MgGeSi2O6 (space group R3, rhombohedral)
functional: PBE+U
remark: doubtful
average electron effective mass: 1.15 mₑ

Rh2CoPtAl4 (space group P4/mmm, tetragonal)
functional: r2SCAN
formation energy per atom: -0.97 eV per atom